Calculated properties

Task: estimate the r2SCAN meta-GGA result for single-layer MoS2 covered by a-Nb0.9Hf0.1O2.45 (remark: a learned potential made the glass; this method failed its lab check).
Answer: density of the insulating layer 4.241 g/cc and insulator's high-frequency relative permittivity ε_∞ 4.220

Task: estimate the r2SCAN meta-GGA result for single-layer MoS2 covered by a-Sc2O3 (remark: a learned potential made the glass; this method failed its lab check).
Answer: density of the insulating layer 3.718 g/cc and insulator's high-frequency relative permittivity ε_∞ 4.258

Task: estimate the r2SCAN meta-GGA result for single-layer WS2 covered by a-Al2O3 (remark: a learned potential made the glass; this method failed its lab check).
Answer: density of the insulating layer 3.015 g/cc and insulator's high-frequency relative permittivity ε_∞ 2.713

Task: estimate the r2SCAN meta-GGA result for amorphous Ti0.7Be0.3O1.7 on Si (remark: a learned potential made the glass; this method failed its lab check).
Answer: density of the insulating layer 3.078 g/cc and insulator's high-frequency relative permittivity ε_∞ 4.056

Q: What does r2SCAN meta-GGA give for amorphous Sr0.8Dy0.2O1.1 on GaN (remark: a learned potential made the glass)?
A: The density of the insulating layer is 5.049 g/cc and the insulator's high-frequency relative permittivity ε_∞ is 3.395.

Q: What does r2SCAN meta-GGA give for single-layer MoS2 covered by a-Ti0.8Y0.2O1.9 (remark: a learned potential made the glass; this method failed its lab check)?
A: The density of the insulating layer is 3.843 g/cc and the insulator's high-frequency relative permittivity ε_∞ is 4.634.

Task: estimate the r2SCAN meta-GGA result for GaN covered by a-Ti0.9Ta0.1O2.05 (remark: a learned potential made the glass).
Answer: density of the insulating layer 3.659 g/cc and insulator's high-frequency relative permittivity ε_∞ 4.403

Task: estimate the r2SCAN meta-GGA result for GaN covered by a-Sc0.7Ge0.3O1.65 (remark: a learned potential made the glass).
Answer: density of the insulating layer 3.857 g/cc and insulator's high-frequency relative permittivity ε_∞ 3.718